Crystal; Space group; Case; Method; Theoretical band gap [eV]
FeTeCl7; P1; under 4 GPa; r2SCAN0; 3.78